* K₅V₃Cl₁₂ (space group #189): HSE largest absolute integrated magnetization in any V atomic sphere 2.27 Bohr magnetons
* ZrNAt (space group #59): r²SCAN+rVV10 CB effective mass mn* within the layers 0.30 m_e, DOS effective mass md* of the conduction band 1.2 m_e, effective conduction band density of states (300 K) 3.2e+19 cm^-3, energy offset of the second conduction band from the first 1.64 eV, effective mass of a hole (m*h) 0.39 m_e, intralayer hole effective mass 0.28 m_e
* Zn₃CoO₄ (space group #31): HSE calculated Eg 2.18 eV
* NbVWMo2 (space group P21/m): r²SCAN mean atomic volume 15.6 Å3/atom
* Pd₅AgAu₆ (space group #65): r²SCAN second-order elastic constant C11 196 GPa, second-order elastic constant C12 137 GPa, second-order elastic constant C13 150 GPa, second-order elastic constant C22 195 GPa, second-order elastic constant C23 153 GPa, second-order elastic constant C33 192 GPa
* RbNa₃Li₁₂Si₄O₁₆ (space group #87): r²SCAN number of 4p electrons per rubidium atom in filled states 5.9, centre of gravity of the occupied Rb 4p states with respect to the top of the valence band -9.25 eV, number of 3p electrons per silicon atom in filled states 0.9, centre of gravity of the occupied Si 3p states with respect to the top of the valence band -3.47 eV, number of 2p electrons per oxygen atom in filled states 5.3, centre of gravity of the occupied O 2p states with respect to the top of the valence band -1.87 eV
* KGaAsH (space group #156): r²SCAN mean atomic volume 21.2 Å3/atom
* Pt2Cu9Au (space group P4/mmm): r²SCAN real dielectric function ε1(633 nm) -13, dielectric loss factor ε″ at 633 nm wavelength 17
* Cs₂CdSiSe₄ (space group #70): r²SCAN+rVV10 number of 5p electrons per cesium atom in filled states 6.0, centre of gravity of the occupied Cs 5p states with respect to the top of the valence band -8.27 eV, number of 4d electrons per cadmium atom in filled states 10, centre of gravity of the occupied Cd 4d states with respect to the top of the valence band -7.95 eV, number of 3p electrons per silicon atom in filled states 2.3, number of 4p electrons per selenium atom in filled states 4.9
* Y₄Rh₇Sb₆ (space group #229): r²SCAN E_f -0.96 eV atom⁻¹
* FeAmO₃ (space group #62): r²SCAN+U dNN(Fe–O) 2.00 Å, dNN(Am–O) 2.34 Å
* Na2CrZr2Se6 (space group C2/m): r²SCAN DOS effective mass md* of the conduction band 1.9 m_e, effective conduction band density of states (300 K) 6.4e+19 cm^-3, energy offset of the next same-spin conduction band 0.03 eV, effective mass of a hole (m*h) 2.9 m_e, valence-band density-of-states effective mass 3.5 m_e, effective density of states at the valence band edge at 300 K 1.7e+20 cm^-3
* C₄H₁₂CuN₈ (space group #2): r²SCAN+rVV10 DOS effective mass md* of the conduction band 18 m_e, effective conduction band density of states (300 K) 1.9e+21 cm^-3, energy offset of the next same-spin conduction band 0.04 eV, effective mass of a hole (m*h) 23 m_e, valence-band density-of-states effective mass 9.2 m_e, effective density of states at the valence band edge at 300 K 7e+20 cm^-3
* MnTa2NbS8 (space group Pmm2): r²SCAN+rVV10 DOS at the Fermi level 0.42 per eV per atom
* SrYAg₂ (space group #38): r²SCAN distance between nearest silver atoms 3.00 Å, dNN(Y–Ag) 3.07 Å, dNN(Sr–Ag) 3.14 Å
* Sc5Ir4Si10 (space group P4/mbm): r²SCAN free-carrier plasma frequency 2.83 eV, root-mean-square Fermi velocity 3.72 ×10⁵ m/s, λ × ρ0 24.2 ×10⁻¹⁶ Ω m², minimum unscreened plasma frequency 1.93 eV, ωp,max 4.08 eV, ρ × λ (best axis) 12.6 ×10⁻¹⁶ Ω m²
* Nb2Fe3Sn (space group P63/mmc): r²SCAN density of states at the Fermi level with spin-orbit coupling 0.64 per eV per atom
* Sr₂Ni₃ZnGe₄ (space group #115): r²SCAN real dielectric function ε1(633 nm) -5.3, dielectric loss factor ε″ at 633 nm wavelength 10
* C₅H₄MnN₂O₅ (space group #4): r²SCAN+rVV10 magnetic moment 0.00 μB/atom
* MgCd₂NpO₆ (space group #14): r²SCAN+U mean atomic volume 12.3 Å3/atom
* ordered CdTe₀.₇₅Se₀.₂₅ (space group #215): r²SCAN+rVV10 electron effective mass m* 0.10 m_e
* CaTaPd₆ (space group #123): r²SCAN mean atomic volume 16.1 Å3/atom
* AlSiCN (space group #156): HSE calculated Eg 4.41 eV
* HfNF (space group #166): HSE calculated Eg 3.64 eV